We ran HSE12s on PtGe (P4/nmm) and found that its density of states N(E) averaged over approximately EF ± 0.2 eV is 0.135 states/eV per atom.

We ran PBEsol on GaAl4P5 (I-4) and found that its mean atomic volume is 20.4 Å³/atom.